Crystal & System & Theory & Remark & Result \\
\hline
amorphous In-Ga-Zn oxide (In:Ga:Zn = 1:1:4) & O atom (bonded to 4 Zn; 2.91 Å from the defect) at interstitial H (charge -1; as H on metal; nearest metals Zn at 1.8 Å, Ga at 1.8 Å, Zn at 2.2 Å, Zn at 2.5 Å and Zn at 2.7 Å) & LAK on r2SCAN geometries & such values missed their lab check; a learned potential made the glass; usually not the lowest form at this charge & ¹⁷O quadrupolar coupling constant C_Q 1.61 MHz \\
bcc Mo Σ7(321)[$\bar{1}$11] symmetric tilt GB with Ni solute & on Mo sites, solute coverage 5.38 atoms/nm² & PBEsol + Landauer transport & the same calculation in r2SCAN missed its lab check on pure metals' clean boundaries; the solute changed the boundary's structure; may not be converged & additional specific resistance due to the solute 0.224 fΩ m²; specific resistance 0.962 fΩ m²; ⟨R⟩, average electron reflection probability 54.3 %; Landauer conductance per unit area 0.5638 ×10¹⁵ S/m² \\
bare TiN(100) & reaction TaCl5 → TaCl4* + Cl* (dissociative adsorption), 1.16 nm² cell & r2SCAN+rVV10 & - & transition-state interatomic distance of the Ta–Cl bond broken in the reaction 3.34 Å; lower bound on the TS imaginary frequency 67 cm-1 \\
low-k organosilicate glass (SiCOH) with a 1:3 CH3:Si ratio (Si$_{30}$C$_{10}$O$_{55}$H$_{30}$ supercell) & reaction Si-CH3 + CH3OH → Si-OCH3 + CH4 of one molecule with one Si-CH3 bond, pre-reactive complex, single site picked for low TS energy, d(Si–C) = 1.83 Å, attacked Si coordination 3 O + 1 C, leaving C coordination 3 H + 1 Si, angles to the bond at C = 108°, 112°, 113° & r2SCAN+rVV10 & the glass is a bond-switching model & separation between the Si under attack and the departing C 1.83 Å; Si(attacked)–O(molecule) distance 4.05 Å; internuclear distance r from the transferred H to the O of the attacking molecule 0.97 Å; leaving C–transferred H separation 3.86 Å \\
wurtzite-structure AlN containing 12.5 at.% beryllium and 12.5 at.% germanium relative to total cations & zero stress, single Al$_{36}$Be$_6$Ge$_6$N$_{48}$ SQS, homogeneous polarization switching via the nonpolar h-BN-like phase & r2SCAN+rVV10 & this method missed its lab check; real films switch at far lower fields & intrinsic switching field from the maximum slope of the energy path, forward 32.9 MV/cm; ideal coercive field from the steepest point of the switching energy profile, backward 32.6 MV/cm \\
theta-Al$_2$O$_3$ & F–Mg complex ($\mathrm{F_{O}}$–$\mathrm{Mg_{Al}}$), charge +1, spin 1/2, on the O site with 3 Al at a mean 1.83 Å and the Al site with 6 O at a mean 1.93 Å, about C1 symmetry, nucleus: O with 3 Al at 1.76 to 1.89 Å, 2.95 Å from the atom with the most spin & r2SCAN on HSE06 geometries & HSE06, which gave the structure, may spread the hole too far & electric quadrupole interaction constant eQV_zz/h of O-17 1.85 MHz; atomic spin population (Voronoi partitioning) 0.059 electrons \\
reaction HfCp2* → Hf(cyclo[CCHCHCHCH])(Cp)* + H* on Si-terminated HfSi(210) (axes b < c < a) & - & rev-vdW-DF2 & this method puts whole depositions too far uphill & reaction energy at infinite separation of the adsorbed species -0.56 eV \\
a-In–Ga–Zn–O with cation ratio In:Ga:Zn = 2:3:1 & O atom (neighbours Ga at 1.79 Å (which has 4 O), In at 2.08 Å (5 O), In at 2.11 Å (6 O)), quenched, defect-free, sample ID 8, 1 eV broadening applied, energy calibrant: measured ZnO peak & r2SCAN with half a core hole & not checked against measurements; a learned potential made the glass & cross section at the 1st of 3 maxima in the O K-edge NEXAFS spectrum 1.23 Mb; maximum cross-section σ$_{max}$ of O K-edge absorption peak 2 of 3 1.02 Mb; σ$_{peak}$ (O K-edge XAS, peak 3 of 3) 0.76 Mb \\